{"compound": "low-density amorphous InGaZnO4 (4.75 g/cm³)", "system": "O atom (bonded to 2 In and 1 Ga at 1.82 to 2.24 Å), defect-free, quenched sample 7", "method": "HSE06 on r2SCAN geometries", "remark": "such values missed their lab check; a learned potential made the glass; the sign means little, as η is near 1", "¹⁷O C_Q [MHz]": -5.53}